{"formula": "H-capped germanium (100)-(2×1) surface, one H on each atom of the dimers", "case": "reaction Ge-H* + aniline → Ge-NHPh* + H2, lateral cell area: 1.28 nm²", "xc": "rev-vdW-DF2//r2SCAN+rVV10", "remark": "not checked against measurements", "ΔE, separated reactants → adsorbed products [eV]": -0.08, "reaction energy between isolated reactants and isolated products [eV]": -0.02, "by-product desorption energy [eV]": 0.06}
{"formula": "α-cristobalite SiO2(101) with 4.9 Q³ silanols per nm²", "case": "reaction O-H* + HfCl4 → O-HfCl3* + HCl at a full inhibitor layer of (dimethylamino)trimethylsilane (bound by SiMe3(NMe2) + H* → SiC3H9* + C2H7N; 2.5 per nm²), less one molecule per cell,, lateral cell area: 1.63 nm²", "xc": "optB88-vdW//r2SCAN+rVV10", "remark": "not checked against measurements", "reaction energy between isolated reactants and isolated products [eV]": -0.26}
{"formula": "bare TiN(100) slab", "case": "reaction RuO4 → RuO3* + O* at a full inhibitor layer of (dimethylamino)dimethyl(octyl)silane (bound by SiMe2(nOct)(NMe2) → SiC12H28N* + ½ H2; 1.1 per nm²), less one molecule per cell,, lateral cell area: 1.78 nm²", "xc": "optB88-vdW//r2SCAN+rVV10", "remark": "not checked against measurements; its electronic state is in doubt; other bonds change too", "ΔE, separated reactants → adsorbed products [eV]": -8.14}
{"formula": "GaN(0001), with OH on three in four of the top Ga atoms and H2O on the rest", "case": "reaction MoF6 → MoF5* + F*, 1.05 nm² cell", "xc": "rev-vdW-DF2//r2SCAN+rVV10", "remark": "not checked against measurements; other bonds change too; the polar slab has an unscreened field; the slab has a lower form", "ΔE, separated reactants → adsorbed products, annealed surface [eV]": -1.59}
{"formula": "a-MoO3 with 4.1 OH/nm² (Mo native oxide model)", "case": "reaction [C2H5O]* + HfCl4 → Cl* + [C2H5O]HfCl3 at a full inhibitor layer of ethanol (bound by EtOH + OH* → C2H5O* + H2O; 3.4 per nm²), less one molecule per cell,, lateral cell area: 1.46 nm²", "xc": "rev-vdW-DF2//r2SCAN+rVV10", "remark": "not checked against measurements; one patch of a glass that a learned potential made; other bonds change too", "reaction energy between isolated reactants and isolated products [eV]": 0.12}
{"formula": "amorphous HfO2 surface bearing 6.7 OH groups per nm²", "case": "reaction [C8H17S]* + Hf(NMe2)4 → NMe2* + [C8H17S]Hf(NMe2)3 (Hf(NMe2)4 = tetrakis(dimethylamido)hafnium) at a full inhibitor layer of 1-octanethiol (bound by OctSH + OH* → C8H17S* + H2O; 4.2 per nm²), lateral cell area: 1.19 nm²", "xc": "rev-vdW-DF2//r2SCAN+rVV10", "remark": "not checked against measurements; one patch of a glass that a learned potential made", "ΔE, separated reactants → adsorbed products [eV]": 2.47}
{"formula": "bare Cu(110) slab", "case": "reaction Ru(tmm)(CO)3 → Ru(CO)3* + tmm* (Ru(tmm)(CO)3 = tricarbonyl(trimethylenemethane)ruthenium), lateral cell area: 1.08 nm²", "xc": "RPBE//r2SCAN+rVV10", "remark": "not checked against measurements", "ΔE, separated reactants → adsorbed products, annealed surface [eV]": -0.22}
{"formula": "amorphous Al2O3 with 7.2 OH per nm²", "case": "reaction [C6H5O3P]H* + MoCl5 → [C6H5O3P]MoCl4* + HCl at a full inhibitor layer of phenylphosphonic acid (bound by PhPO3H2 + OH* → PC6H6O3* + H2O; 3.6 per nm²), 1.11 nm² cell", "xc": "rev-vdW-DF2//r2SCAN+rVV10", "remark": "not checked against measurements; a chelated product may be lower; one patch of a glass that a learned potential made; the slab has a lower form", "reaction energy between isolated reactants and isolated products [eV]": 0.66}
{"formula": "bare Ru(0001) slab", "case": "reaction [C8H17S]* + Ru(EtCp)2 → EtCp* + [C8H17S]Ru(EtCp) (Ru(EtCp)2 = bis(ethylcyclopentadienyl)ruthenium) at a full inhibitor layer of 1-octanethiol (bound by OctSH → C8H17S* + ½ H2; 5.7 per nm²), less one molecule per cell,, lateral cell area: 1.57 nm²", "xc": "rev-vdW-DF2//r2SCAN+rVV10", "remark": "not checked against measurements; the reference layer relaxed to a lower form", "ΔE, separated reactants → adsorbed products [eV]": 1.58, "reaction energy between isolated reactants and isolated products [eV]": 2.82}
{"formula": "amorphous WO3 with 4.1 OH per nm² (a model of tungsten's native oxide), carrying the product of O-H* + Ru(C6H6)(chd) → O-Ru(C6H6)(chd·H)*", "case": "reaction Ru(C6H6)(chd·H)* + H2 → RuH(C6H6)* + chd·H2, lateral cell area: 1.46 nm²", "xc": "rev-vdW-DF2//r2SCAN+rVV10", "remark": "not checked against measurements; one patch of a glass that a learned potential made", "reaction energy between isolated reactants and isolated products [eV]": -0.05}
{"formula": "bare W(110) slab", "case": "reaction [C4H9S]* + AlMe3 → Me* + [C4H9S]AlMe2* (AlMe3 = trimethylaluminium) at a full inhibitor layer of butanethiol (bound by BuSH → C4H9S* + ½ H2; 6.1 per nm²), less one molecule per cell,, lateral cell area: 1.48 nm²", "xc": "r2SCAN+rVV10", "remark": "not checked against measurements; the reference layer relaxed to a lower form", "ΔE, separated reactants → adsorbed products [eV]": -0.63}
{"formula": "disordered RuO2 layer on Ru(0001), with 3.8 OH per nm² (a model of ruthenium's native oxide)", "case": "reaction C4H9S* + H2 → BuSH + H* at a full inhibitor layer of butanethiol (bound by BuSH + OH* → C4H9S* + H2O; 3.8 per nm²), 1.57 nm² cell", "xc": "RPBE//r2SCAN+rVV10", "remark": "r2SCAN+rVV10 missed its lab check on layers' densities and losses; a structure isn't fully relaxed; its electronic state is in doubt; one patch of a glass that a learned potential made; other bonds change too", "ΔE, separated reactants → adsorbed products [eV]": 0.20, "by-product desorption energy [eV]": -0.23}
{"formula": "hydroxylated w-ZnO(0001) with 5.6 bridging OH nm⁻²", "case": "reaction RuCp2 → Ru(C5H5)* + C5H5* (RuCp2 = bis(cyclopentadienyl)ruthenium), lateral cell area: 1.08 nm²", "xc": "optB88-vdW//r2SCAN+rVV10", "remark": "not checked against measurements; the polar slab has an unscreened field", "ΔE, separated reactants → adsorbed products [eV]": 0.52}
{"formula": "β-Si3N4(0001) covered with Cl (6.0 nm⁻²) and NH (6.0 nm⁻²)", "case": "reaction Cl* + RuO4 → RuO4Cl* (bound by one of its O in the place of that Cl), lateral cell area: 1.50 nm²", "xc": "rev-vdW-DF2//r2SCAN+rVV10", "remark": "not checked against measurements", "ΔE, separated reactants → adsorbed products [eV]": 0.23}
{"formula": "bare Mo(110) slab", "case": "reaction CH3O3S* → CH3O2S* + O* at a full inhibitor layer of methanesulfonic acid (bound by MeSO3H → CH3SO3* + ½ H2; 5.9 per nm²), lateral cell area: 1.54 nm²", "xc": "r2SCAN+rVV10", "remark": "this method missed its lab check on layers' densities and losses; the products may lie far above their lowest places", "energy change of reaction, with the products still adsorbed [eV]": 0.54}
{"formula": "Si(100)-(2×1) surface with one NH2 and one H per dimer and all NH2 groups aligned on one side of the row", "case": "reaction N-H* + RuCp2 → N-Ru(C5H5)* + CpH (RuCp2 = bis(cyclopentadienyl)ruthenium), lateral cell area: 1.18 nm²", "xc": "rev-vdW-DF2//r2SCAN+rVV10", "remark": "not checked against measurements", "ΔE, separated reactants → adsorbed products [eV]": 1.02, "reaction energy between isolated reactants and isolated products [eV]": 2.40, "reaction energy from the separated reactants to the separated products, with the surface annealed [eV]": 1.48, "by-product desorption energy [eV]": 1.39}
{"formula": "wurtzite-structure (B4) CoO(0001) with 5.7 bridging OH per nm², standing in for the native oxide of cobalt", "case": "reaction RuCpEt(CO)2 → Ru(C5H5)Et(CO)* + CO (RuCpEt(CO)2 = dicarbonyl(cyclopentadienyl)(ethyl)ruthenium), lateral cell area: 1.40 nm²", "xc": "r2SCAN+rVV10", "remark": "not checked against measurements; other bonds change too", "reaction energy between isolated reactants and isolated products [eV]": 0.81, "by-product desorption energy [eV]": 0.45}
{"formula": "Si0.5Ge0.5(100) surface with each dimer's Si bearing OH and its Ge bearing H, on alternate sides of the dimer row", "case": "reaction HfCl4 → HfCl3* + Cl* (opening one of the surface's Si-Si bonds), lateral cell area: 1.22 nm²", "xc": "rev-vdW-DF2//r2SCAN+rVV10", "remark": "not checked against measurements; one random arrangement of the alloy", "ΔE, separated reactants → adsorbed products [eV]": 1.34}
{"formula": "clean (010) surface of orthorhombic NiSi (Pnma, b < a and b < c)", "case": "reaction Ru(dmbd)(CO)3 → C9H9O3Ru* + H* (by C-H scission; Ru(dmbd)(CO)3 = tricarbonyl(2,3-dimethylbutadiene)ruthenium), lateral cell area: 1.13 nm²", "xc": "r2SCAN+rVV10", "remark": "not checked against measurements; the slab has a lower form", "ΔE, separated reactants → adsorbed products, annealed surface [eV]": -1.88}
{"formula": "H/4H-SiC(0001) (one H on every first-layer Si)", "case": "reaction Si-H* + Hf(OtBu)4 → Si-OtBu* + HfH(OtBu)3 (Hf(OtBu)4 = tetrakis(tert-butoxo)hafnium), lateral cell area: 1.56 nm²", "xc": "HSE06-D3(BJ)//r2SCAN+rVV10", "remark": "not checked against measurements; on the hexagonally stacked one of this polytype's two terraces", "ΔE, separated reactants → adsorbed products [eV]": -0.25, "reaction energy between isolated reactants and isolated products [eV]": 0.63, "by-product desorption energy [eV]": 0.88}
{"formula": "bare Co(0001) slab", "case": "reaction HfCpCl3 → Hf(C5H5)Cl2* + Cl* (HfCpCl3 = trichloro(cyclopentadienyl)hafnium), lateral cell area: 0.84 nm²", "xc": "optB88-vdW//r2SCAN+rVV10", "remark": "not checked against measurements", "ΔE, separated reactants → adsorbed products [eV]": -1.96}